Computed values

PBEsol+SOC gives hexagonal HHoS (P6̄m2) (using the HoSeH cell parameters) a density of states within about 0.2 eV of the Fermi level of 1.315 states/eV per atom, a largest spin moment on one atom of 3.670 μB and a largest orbital moment on one atom, in size of 4.069 μB.
GFN1-xTB (tight binding) predicts that hexagonal titanium(II) oxide (P6̄2m) ((0001) in-plane biaxial strain of -0.75%) has a density of states within about 0.2 eV of the Fermi level of 0.743 states/eV per atom, an energy relative to the unstrained cell of 1.080 meV/atom and a mean in-plane stress, positive in tension of -2.955 GPa.
SCAN gives tetragonal Nb₄Ti (I4/m) (pressurized to 6 GPa) a density of states within about 0.2 eV of the Fermi level of 1.459 states/eV per atom.
optPBE-vdW gives trigonal S₄Te₂Ti₂V (P3m1) (using the W₂VS₄Te₂ cell parameters) a density of states within about 0.2 eV of the Fermi level of 0.560 states/eV per atom, a spin polarisation near the Fermi level of -0.88 % and a largest spin moment on one atom of 0.727 μB.
r²SCAN predicts that orthorhombic GaTaW₂ (Ama2) (using the TaW₂Sn cell parameters) has a density of states within about 0.2 eV of the Fermi level of 0.367 states/eV per atom.
PBEsol predicts that monoclinic Al₃InN₃Sb (Cm) has a density of states within about 0.2 eV of the Fermi level of 0.258 states/eV per atom.
HSE12s gives orthorhombic NbRu₂Ta₃W₂ (Pmm2) a density of states within about 0.2 eV of the Fermi level of 0.259 states/eV per atom.
LDA gives tetragonal Mo₂Pt₂Ta₃Ti (I4mm) a density of states within about 0.2 eV of the Fermi level of 0.764 states/eV per atom.